Simulation summary

Formula & Symmetry & Method & Remark & Result \\
\hline
MgBePb₂As₄ & I4̄ & HISS & - & calculated bandgap energy 0.70 eV \\
YGaF₆ & R3̄ & DFT (LDA) & - & calculated minimum direct band gap 6.698 eV \\
HfWPt4 & Pmmm & PET-OMat-S (machine-learned potential) & without LO-TO splitting & highest-frequency Γ mode without LO–TO splitting 175 1/cm \\
NaGaO₂ (sodium metagallate) & I4̄2d & DFT (LDA) & doubtful: it relaxed to a cell whose proportions differ from the given one's by over 8% & formation energy per atom -2.16 eV per atom \\